First-principles data

orthorhombic (Pca2_1) Hf0.5Zr0.5O2(001) ferroelectric capacitor with Ti-terminated TiN(111) electrodes at zero bias, 8 cation planes thick, ordered alloy, rock-salt TiN strained to fit the film, abrupt single-domain model, polarization counted from cubic fluorite, with 1 O removed for each outermost cation at its top interface, polarized toward the top interface / LDA on r2SCAN+rVV10 geometries (remark: the same calculation in HSE06 missed its lab check; a band edge is near the Fermi level in r2SCAN+rVV10, so carriers may spill into the film; electrons in the film probably pin an interface's barrier) / Schottky barrier for electrons ΦBn (P toward the contact): 0.16 eV
short-circuited Ru(0001)/HfO2(001)/Ru(0001) capacitor with a monoclinic (P21/c) film, 8 cation planes thick, clamped to the polar phase's lattice, twofold axis a along the polar phase's long axis, hcp Ru strained to fit the film, abrupt single-domain model / PBEsol on r2SCAN+rVV10 geometries (remark: the same calculation in HSE06 missed its lab check; the electrode is strained by up to 6.4%) / (φn,top + φn,bottom)/2: 1.19 eV / hole barrier height averaged over both interfaces: 2.85 eV